Calculated properties

[DFT-LDA] monoclinic CoFeNiPt in P2/m, monoclinic (remark: doubtful: it includes the strain energy of another functional's geometry): formation energy = -0.02 eV atom⁻¹